First-principles data

| formula | space group | case | method | volume change [%] |
|---|---|---|---|---|
| Mn2Fe2Ni3 | R3m | at 5 GPa | DFT-PBEsol | -2.378 |